DFT results

Crystal, Method, Remark, Result
a-In0.58Si0.25Mg0.17O1.54, r²SCAN+rVV10, a learned potential made the glass; this method failed its lab check; its conductivities tend to be low, κAF(300 K) 0.701 W/m-K; thermal diffusivity at 300 K 0.293 mm²/s
amorphous Nb50La35Hf15 oxide, r²SCAN+rVV10, a learned potential made the glass; this method failed its lab check; its conductivities tend to be low, AF thermal conductivity at 100 K 0.382 W/m-K; AF thermal conductivity at 150 K 0.515 W/m-K; AF thermal conductivity at 200 K 0.611 W/m-K; AF thermal conductivity at 250 K 0.681 W/m-K; AF thermal conductivity at 400 K 0.794 W/m-K; AF thermal conductivity at 500 K 0.830 W/m-K
amorphous Ti50Nb30Ge20 oxide, r²SCAN+rVV10, a learned potential made the glass, density 4.047 g/cm³; Young's modulus (Y) 81.300 GPa; average cation coordination 5.182; mean nearest-neighbour bond distance 1.903 Å; formation energy relative to the pure elements -2.832 eV/atom
a-Si0.77Y0.23O1.885, r²SCAN+rVV10, a learned potential made the glass, Cahill-Watson-Pohl minimum thermal conductivity at T = 300 K 0.96 W/m-K; high-temperature amorphous limit of thermal conductivity (Cahill–Pohl) 1.1 W/m-K; longitudinal sound velocity 5.27 km/s; transverse sound velocity vt 3.06 km/s